Simulation summary

r²SCAN predicts that BaMgIrO6 (P312) has a B/G of 2.57, a speed of sound (longitudinal) of 4.45 km/s, a transverse acoustic velocity of 2.25 km/s, an average acoustic velocity of 2.53 km/s, a Debye temperature TD of 305 K and a minimum lattice thermal conductivity κ_min of 0.82 W/(m·K).
r²SCAN gives La3Ir2Ga4 (C2/m, no. 12) (remark: metallic, and in good metals electrons carry most of the heat) a B/G of 2.77, a speed of sound (longitudinal) of 3.61 km/s, a transverse acoustic velocity of 1.78 km/s, an average acoustic velocity of 2.00 km/s, a Debye temperature TD of 211 K and a minimum lattice thermal conductivity κ_min of 0.50 W/(m·K).
r²SCAN+rVV10 gives CaAl2Si2-type BaCd2As2 (P-3m1, no. 164) a B/G of 1.74, a speed of sound (longitudinal) of 3.87 km/s, a transverse acoustic velocity of 2.20 km/s, an average acoustic velocity of 2.45 km/s, a Debye temperature TD of 242 K and a minimum lattice thermal conductivity κ_min of 0.51 W/(m·K).
r²SCAN+rVV10 gives CuMg2GeSe4 (I-42m) (remark: metallic, and in good metals electrons carry most of the heat) a B/G of 7.44, a speed of sound (longitudinal) of 3.89 km/s, a transverse acoustic velocity of 1.31 km/s, an average acoustic velocity of 1.49 km/s, a Debye temperature TD of 152 K and a minimum lattice thermal conductivity κ_min of 0.43 W/(m·K).